BaNbP$_{2}$O$_{8}$ (C2/m, monoclinic), point defect O$_{i}^{×}$, calculated in a cell of 36 atoms by rMS-RPBEl -> density of electronic states g(E) within roughly 0.4 eV on either side of the Fermi level 0.168 states/eV per atom
Ta$_{3}$NbN$_{5}$ (Cm, monoclinic) by r²SCAN -> atomic volume 11.2 A^3/atom
PtTeSe$_{4}$, point defect Li$_{Pt}$ in a sheet, 12.5% Li substitution by GGA-PBEsol -> work function φ 5.21 eV
Ti8Ru3Pd (P4/mmm), neutral Ti-on-Ru antisite (site 2 of 2), 48-atom cell by r2SCAN+SOC -> density of electronic states g(E) within roughly 0.4 eV on either side of the Fermi level 0.894 states/eV per atom